DFT results

Crystal & Symmetry & System & Theory & Remark & Result \\
\hline
Li$_4$Cs$_2$AsSb & Pmm2 & neutral O$_{\mathrm{i}}$, 32-atom supercell & r²SCAN & - & maximum host-atom displacement 0.506 angstrom \\
Ni8Si7Ge & R3 & - & PET-OMat-S (machine-learned potential) & - & polycrystalline shear wave velocity 2.414 km/s; Debye temperature Θ$_D$ from the average sound velocity 358.7 K \\
Pd$_9$PtNb$_2$ & P4/mmm & - & rMS-RPBEl & - & N(E) within ~0.4 eV of E$_F$ 0.479 states/eV per atom \\
La$_6$SbTe$_3$S$_2$ & C2/m & (010) surface, t$_{film}$ = 13.0 Å & r²SCAN & - & calculated VBM–CBM gap 0.00 eV \\
Pd$_3$BaGe & Imma & As$_{\mathrm{Ge}}$, on 1 of 6 sublattice sites & HSE06 & - & N(E) within ~0.4 eV of E$_F$ 0.334 states/eV per atom \\
Co2Pt3Cu & P4/mmm & (110) surface, 7.6 Å film & r²SCAN & - & N(E) within ~0.2 eV of E$_F$ 0.770 states/eV per atom; spin polarization around the Fermi energy -47.66 %; maximum spin magnetic moment on a single atom 2.217 μ_B \\
SnZnO$_3$ & C2 & - & PBEsol & doubtful & directionally averaged hole effective mass (harmonic mean) 1.423 m_0 \\
WZnAl2 & I4/mmm & Ge substituting for Al, 1 in 18 & optPBE-vdW & - & N(E) within ~0.4 eV of E$_F$ 0.180 states/eV per atom \\